Task: estimate the r2SCAN result for CaC4O4 (I41/amd).
Answer: mean atoms-in-molecules (AIM) basin volume for Ca 12.5 Å3, mean atoms-in-molecules (AIM) basin volume for C 9.0 Å3 and mean atoms-in-molecules (AIM) basin volume for O 17.5 Å3

Q: What does r2SCAN give for CaFeAl9 (P63/mmc)?
A: The net magnetic moment μ is 0.00 μ_B/atom.

Q: What does r2SCAN+U+rVV10 give for MnC2O4·2H2O (C2/c)?
A: The mean atoms-in-molecules (AIM) basin volume for Mn is 10.6 Å3, the mean atoms-in-molecules (AIM) basin volume for H is 1.7 Å3, the mean atoms-in-molecules (AIM) basin volume for C is 4.9 Å3 and the mean atoms-in-molecules (AIM) basin volume for O is 15.7 Å3.

Q: What does r2SCAN give for Pd4AuSe8 (F-43m)?
A: The Fermi-level density of states g(E_F) in the presence of SOC is 0.46 per eV per atom.